First-principles data

crystal & theory & remark & result \\
\hline
Re on W's site beside an adatom of H in free-standing monolayer 2H-WSe2 & r2SCAN+rVV10 & the same atoms are lower as another defect; such values missed their lab check & (0/1-) defect level above the top of the valence band 1.98 eV; (0/1-) defect level below the bottom of the conduction band -0.28 eV; ε(0/-1) vs. vacuum -3.37 eV \\
gas-phase reaction Si5H12 → Si(SiH3)3 + SiH3 & ωB97M(2)//PBE0-D3(BJ) & - & DH_298 (bond dissociation enthalpy) 309.0 kJ/mol \\
gaseous SnI2 & ωB97M-V//PBE0-D3(BJ) & - & spin multiplicity of the ground state 1 \\
gas-phase electron-impact dissociative ionization e + AsS$_2$ → AsS⁺ + S + 2e & PBE0-D3(BJ)//ωB97X-D3(BJ) & not checked against measurements & thermochemical onset at 0 K 10.76 eV \\